Computed values

Compound, Case, Theory, Result
TaCl5 adsorbed on bare hexagonal La2O3(0001), associative (non-dissociative) adsorption at 0.83 nm⁻², r²SCAN+rVV10, net Bader charge of the adsorbate -0.38 e; vacuum level shift upon adsorption 1.16 eV
CH3CH(CH3)NH adsorbed on Al-terminated NiAl(100), -, rev-vdW-DF2, net Bader charge of the adsorbate -0.92 e; change in work function due to adsorption of one adsorbate per 1.0 nm² -0.56 eV; wavenumber of the stiffest harmonic adsorbate mode 3219 cm^-1
N2 adsorbed on Rh(111) with a precoverage of 9.9 CO nm⁻², surface cell area 1.01 nm², rev-vdW-DF2, "net Bader charge of the adsorbate -0.06 e; work function change upon adsorption, ΔΦ -0.07 eV; wavenumber of the stiffest harmonic adsorbate mode 2219 cm^-1"
SiH3Cl at Si-terminated MoSi2(112) (tetragonal polymorph) precovered by 1.8 C6H6 per nm², surface cell area 1.65 nm², rev-vdW-DF2, "net Bader charge of the adsorbate -0.03 e; work function change upon adsorption, ΔΦ -0.04 eV; wavenumber of the stiffest harmonic adsorbate mode 2186 cm^-1"